Simulation summary

Task: estimate the r²SCAN+rVV10 result for the band of the Si-P stretch of PH2 bonded to Si (mixed with the skeletal bend at Si bonded to C, P and two Si; skeletal bend at CH bonded to three Si; one mode per cell) at the reacting site after the step PH3(g) → PH2* + H* (at the two atoms of one dimer (bare Si and bare C)) on bare silicon (001) surface with a 2×1 reconstruction (lateral cell size 2.4 nm²) (remark: not checked against measurements; this method's intensities are noisy on Si and Ge, and weak ones by twofold or more; the product may have lower forms; less sure, as it couples to atoms that were held).
Answer: infrared intensity (per cell, field normal to the surface) 6.7 km/mol

Q: What does rev-vdW-DF2 give for the band of the symmetric C-H stretch of CH3 bonded to N (4 modes per cell) at the reacting site after the step O-H* + HfCp(NMe2)3 → O-Hf(C5H5)(NMe2)2* + HNMe2 on α-cristobalite SiO2(101) with 4.9 single silanols per nm² (1.6 nm² cell) (remark: not checked against measurements; the product may have lower forms)?
A: The infrared intensity (per cell, field normal to the surface) is 45 km/mol.